## cadmium diarsenide (CdAs2) (space group I4_122), Sb_As, on 1 of 16 sublattice sites
HSE06 results
remark: doubtful: it includes the strain energy of another functional's geometry
substitution energy: 0.23 eV

## LiAlSi2O6 (space group C222), Hg_Al, on 1 of 4 sublattice sites
HSE06 results
substitution energy: 10.18 eV

## SrPdAg4 (space group F-43m), Y_Sr, on 1 of 4 sublattice sites
PBEsol results
substitution energy: -0.81 eV

## KNa2BO3 (space group Pmmn), Ag_Na, on 1 of 8 sublattice sites
r2SCAN results
substitution energy: 2.92 eV

## Sr3Al3Ge2SbO14 (space group P321), Ag substituting for Sr, 1 in 6
r2SCAN results
substitution energy: 8.41 eV

## 1T-titanium disulfide, Ru_Ti, on 1 of 9 sublattice sites
r2SCAN results
remark: doubtful: it includes the strain energy of another functional's geometry
substitution energy: 3.81 eV

## TiTa2 (space group I4/mmm), Sn_Ta, on 1 of 18 sublattice sites
r2SCAN+SOC results
remark: doubtful: it includes the strain energy of another functional's geometry
substitution energy: -1.13 eV

## BaMg2Ga6 (space group Immm), Sr_Ba, on 1 of 4 sublattice sites
SOGGA results
remark: doubtful: it includes the strain energy of another functional's geometry
substitution energy: 0.10 eV